Computed values

Within r2SCAN on HSE06 geometries, substitutional Zn on the Ga site paired with substitutional Zn on the Ga site in GaN (charge 0, spin 1, about Cs symmetry, nucleus: Ga with 4 N at 1.92 to 1.97 Å, 3.3 Å from the atom with the most spin) (remark: probably depends on the cell's size; the isotropic part lacks core polarization; in a test radical the isotropic part was over 25% off the all-electron value) is found to have an isotropic hf interaction constant a of ⁶⁹Ga of -19.0 MHz and an axial hyperfine coupling constant b of ⁶⁹Ga (with A∥ = a + 2b) of 0.83 MHz.

Substitutional La on the Hf site paired with an O monovacancy in ordered Hf0.5Zr0.5O2 (Pc) (polar orthorhombic phase, alternating Hf/Zr (001) layers, charge state -2, S = 1/2, O site coordinated by 2 Hf and 1 Zr (average distance 2.11 Å), approximately C1 symmetry) was studied in r2SCAN on HSE06 geometries, where its total spin population on the Hf atoms equals 0.13 electrons, its total spin population on the La atoms equals 0.11 electrons, its total spin population on the O atoms equals 0.36 electrons and its total spin population on the Zr atoms equals 0.39 electrons.